Task: estimate the RPBE result for B on the Si site at the Si-terminated CoSi2(111)/Si-terminated 3C-SiC(111) coincidence interface (areal solute density 1/1.10 nm⁻², commensurate 9:13 surface cells, θ = 13.9°, ε(SiC) = 1.5%, 1.5%) (remark: not checked against measurements; an idealized interface, with no sites tried inside the SiC; the solute relaxes over 1 Å off that site).
Answer: ΔE_seg for the lowest-energy segregation site, bulk CoSi2 substitutional reference (negative = attractive) -0.87 eV

Q: What does PBEsol on rescaled r²SCAN geometries give for a free-standing 0.76 nm thick (110) film of Cu [Fm-3m] (6 atomic layers, with 5.5 Cl atoms/nm² adsorbed in an ordered layer on the top face, 300 K, current along [001]) (remark: not checked against measurements)?
A: The ballistic conductance per width G/W at -0.2 eV relative to the Fermi level is 6.95 G₀/nm, the ballistic conductance per width G/W at -0.1 eV relative to the Fermi level is 7.30 G₀/nm, the ballistic conductance per width G/W at +0.1 eV relative to the Fermi level is 8.60 G₀/nm and the ballistic conductance per width G/W at +0.2 eV relative to the Fermi level is 8.39 G₀/nm.

Q: What does r2SCAN give for an O atom (bonded to 3 Ga; 2.89 Å from the defect) at an O vacancy holding one H (charge +1; as H on metal; the missing O was bonded to 3 Ga; nearest metals Ga at 1.7 Å, Ga at 2.5 Å, Ga at 2.6 Å, Ga at 3.6 Å and Ga at 3.6 Å) in amorphous Ga2O3 (remark: such values missed their lab check; a learned potential made the glass; includes a lasting rearrangement of the glass)?
A: The ¹⁷O C_Q is 6.13 MHz and the η (EFG) is 0.06.

Task: estimate the r2SCAN result for wurtzite AlN with Si on 12.5% of the cation sites and compensating vacancies on 4.17% of the cation sites (stress-free, one quasi-random Al40Si6N48 cell).
Answer: c-axis longitudinal acoustic velocity with piezoelectric stiffening 10.93 km s⁻¹

Task: estimate the r²SCAN+rVV10 result for the reaction GaCH3* → Ga* + CH3* (decomposition of an adsorbed fragment; the group's CH3 moves to a surface Si atom that is two bonds from its site) bridging the two atoms of one dimer (Si and Si) on otherwise unpassivated Si(001)-(2×1) (2.36 nm² slab cell) (remark: not checked against measurements; the initial surface has a lower form; the surface rearranged as it relaxed).
Answer: energy change of the reaction -1.22 eV

Q: What does PBEsol ΔSCF on r²SCAN geometries give for Pd replacing Zr in monoclinic zirconium dioxide (charge -2, atom: O with 3 Zr at 2.04 to 2.17 Å, 3.1 Å from the defect) (remark: such values missed their lab check)?
A: The O 1s core-level shift relative to the same site in the perfect crystal is -1.04 eV and the O 1s core-level binding energy shift relative to the average over O sites in the perfect crystal is -0.82 eV.

Task: estimate the PBEsol result for perovskite KTaO3 ((001) film at +1% biaxial strain, space group Amm2, pseudocubic axes a ≤ b) (remark: not checked against measurements; the cell is polar, so this may be a frozen ferroelectric's response; the soft mode is very sensitive to the pseudopotentials).
Answer: polarization P from ionic displacements and formal charges 12.5 μC/cm2

Q: What does r2SCAN give for a periodically ordered alloy containing 1 Al_Ga per 4 Ga lattice sites in GaAs (gallium(III) arsenide) [F-43m, No. 216] (neutral Ga3AlAs4 supercell, space group P-43m, (111)[11-2] shear, all other stress components relaxed)?
A: The length of the most stretched Ga–As bond at 0% shear strain is 2.457 angstrom, the length of the most stretched Ga–As bond at 1.4% shear strain is 2.457 angstrom, the length of the most stretched Ga–As bond at 3.5% shear strain is 2.459 angstrom, the length of the most stretched Ga–As bond at 7% shear strain is 2.463 angstrom, the length of the most stretched Ga–As bond at 10.5% shear strain is 2.468 angstrom and the length of the most stretched Ga–As bond at 14% shear strain is 2.477 angstrom.